Crystal & Space group & System & Method & Length of the most stretched La–O bond at 0% tensile strain [Å] & Length of the most stretched La–O bond at 1% tensile strain [Å] & Length of the most stretched La–O bond at 2.5% tensile strain [Å] & Length of the most stretched La–O bond at 5% tensile strain [Å] \\
\hline
La$_2$O$_3$ & P-3m1, #164 & A-type structure, pulled in tension along [2-1-10], other stress components fully relaxed & r2SCAN & 2.726 & 2.748 & 2.782 & 2.838 \\